Simulation summary

PBEsol ΔSCF on r²SCAN+rVV10 geometries gives an O atom (in C6H15O3Si; bonded to C and Si, and to Zn of the surface) of reacted Si(OEt)4 (split into C6H15O3Si (on O and Zn) and C2H5O (on Zn)) on bare a-InGaZnO₄ surface (surface coverage 0.86 nm⁻²) (remark: not checked against measurements; one small patch, and a learned potential made the glass; other products may be lower) an O 1s CLS (ref. O bonded to C and Si in Si(OEt)4 gas) of 0.83 eV.